Calculated properties

Crystal & Symmetry & Case & Method & Remark & Result \\
\hline
CdIr2Ga2 & P4/mbm & on the lattice of MgIr2Ga2 & vdW-DF2 & - & DOS near E$_{F}$ (about ±0.2 eV) 0.257 states/eV per atom \\
GeSb3 & R-3m & - & DFT-HSE06 & - & DOS near E$_{F}$ (about ±0.2 eV) 0.265 states/eV per atom \\
Sc$_{2}$C & P$\bar{3}$m1 & under 4 GPa pressure & DFT (LDA) & - & DOS near E$_{F}$ (about ±0.2 eV) 0.899 states/eV per atom; Fermi velocity averaged over the Fermi surface 2.059 10⁵ m/s \\
HfNbSi$_{2}$C$_{4}$ & P3m1 & - & r²SCAN-L & - & DOS near E$_{F}$ (about ±0.2 eV) 0.376 states/eV per atom \\
Mo3IrN & Pm-3m & on the lattice of Cr3IrN & DFT-r2SCAN & - & DOS near E$_{F}$ (about ±0.2 eV) 0.698 states/eV per atom; isotropic shear modulus μ (Hill approximation) 276.0 GPa; VRH Young's modulus 717.1 GPa; second-order elastic constant C$_{11}$ 1112 GPa; second-order elastic constant C$_{12}$ 335.1 GPa; second-order elastic constant C$_{44}$ 218.9 GPa \\
LaYAl$_{2}$ & P4/mmm & - & DFT-HSE06 & - & DOS near E$_{F}$ (about ±0.2 eV) 0.277 states/eV per atom; Fermi velocity averaged over the Fermi surface 6.546 10⁵ m/s \\
Y2NiIn & P21/m & - & DFT-PBEsol & - & DOS near E$_{F}$ (about ±0.2 eV) 0.600 states/eV per atom \\
MoW6Al & R-3m & - & DFT (LDA) & - & DOS near E$_{F}$ (about ±0.2 eV) 0.567 states/eV per atom \\
Ti3PtB4 & Pmmm & - & DFT-r2SCAN & - & DOS near E$_{F}$ (about ±0.2 eV) 0.296 states/eV per atom \\
Sr$_{2}$TiBiO$_{6}$ & R$\bar{3}$ & - & r²SCAN+rVV10 & - & DOS near E$_{F}$ (about ±0.2 eV) 0.224 states/eV per atom \\
Ca$_{2}$HfSc$_{3}$Ir$_{4}$ & C222 & - & DFT-PBEsol & - & DOS near E$_{F}$ (about ±0.2 eV) 0.442 states/eV per atom \\
Ru$_{2}$CoAgAl$_{6}$ & Amm2 & - & DFT (LDA) & - & DOS near E$_{F}$ (about ±0.2 eV) 0.364 states/eV per atom \\
Hf$_{3}$RhCo$_{2}$Al$_{3}$ & P$\bar{6}$2m & - & LDA+SOC & - & DOS near E$_{F}$ (about ±0.2 eV) 0.621 states/eV per atom \\
Pd$_{4}$CuGa & C2/m & - & DFT-r2SCAN & - & DOS near E$_{F}$ (about ±0.2 eV) 0.344 states/eV per atom \\
Ti$_{5}$TaSb$_{2}$ & P$\bar{4}$m2 & uniaxially strained by +1% along [001] & MS2 & doubtful: the average over energy may be far from the value at the Fermi level itself, and can even change the other way & DOS near E$_{F}$ (about ±0.2 eV) 1.524 states/eV per atom \\
Hg$_{2}$C & Fm$\bar{3}$m & - & DFT (LDA) & - & DOS near E$_{F}$ (about ±0.2 eV) 0.347 states/eV per atom; Fermi velocity averaged over the Fermi surface 4.617 10⁵ m/s \\